First-principles data

Formula  Symmetry  System  Functional  Remark  Theoretical electronic band gap [eV]  lab value
Ac2S2Te  P-3m1  -  DFT-PBEsol  -  2.19  -
Cu₂ScLuO₂S₂  P4mm  -  optB88-vdW  -  1.44  -
Ta₃Sc₂C₄  C2/m  -  HSE12  -  0.00  -
Ge₂Bi₃SbSe₈  Pm  -  hybrid DFT (HSE06)  -  0.43  -
TiWCu  P4/nmm  -  DFT (r2SCAN)  -  0.00  -
TiHfN₂(112̄0) surface  P6₃/mmc  7.7 Å thick layer  hybrid DFT (HSE06)  -  0.00  -
Y3Co  Pnma  (100) surface, 3.4 Å film  hybrid DFT (HSE06)  -  0.00  bulk Y3Co (Pnma): band gap = 0 eV (a metal, no gap)
La4As3N  Pm-3m  -  DFT-PBEsol  -  0.00  -
Sn₂NbSe₃S₃  Cm  -  HSE06+D3(BJ)  -  0.00  -
Ge₂BiSb₃Te₈  Pm  2D sheet, layer count 2  optB88-vdW  -  0.00  -
BaPt₂GeBi  P2₁/m  -  HSE12  -  0.00  -
Hg₃Pd₄  Immm  -  hybrid DFT (HSE06)  -  0.00  -
Zn₂Ag₈Sc  -  (110) surface slab, slab thickness of about 8 Å, surface indexed in the ordered cell  DFT (r2SCAN)  -  0.00  -
InAl₃NPAs₂  Pmm2  -  DFT (r2SCAN)  -  0.63  -
NbTi₄CN₄  I4/mmm  -  HISS  -  0.00  -
In₄ZrSc₅(110) surface  P4/mmm  9.3 Å thick layer  hybrid DFT (HSE06)  -  0.00  -
MgCa₄Te₅(112̄0) surface  R3̄m  4.4 Å thick layer  hybrid DFT (HSE06)  -  2.86  -
BiSn₅In₂Ni₄  P4̄2m  -  r2SCAN+rVV10  -  0.00  -
RuTiSr₂O₆  P4/mmm  -  hybrid DFT (HSE06)  doubtful: a missing or small moment may come from starting with too little spin, or none  0.00  -
Cu₃AgRu₂  Amm2  -  DFT (LDA)  -  0.00  -
SnAg₆Mg₈  -  (101̄1) surface slab, thickness ≈ 13 Å, indices referred to the ordered cell, Pd substituted for the outermost Ag  HSE12s  -  0.00  -
CrMoW(100) surface  P4/nmm  6.1 Å thick layer  hybrid DFT (HSE06)  -  0.00  -
CuNiSr₂  -  (101̄0) surface slab, thickness ≈ 7 Å, indices referred to the ordered cell, Co substituted for the outermost Cu  hybrid DFT (HSE06)  -  0.00  -
Nb8In  I4/mmm  (110) surface, 13.9 Å film  hybrid DFT (HSE06)  -  0.00  -